First-principles data

When a neutral Rb interstitial in RbCaCl3 (R3c) (30-atom cell, from the pure elements) is calculated with PET-OMat-S (machine-learned potential), the formation energy E_f is 0.69 eV.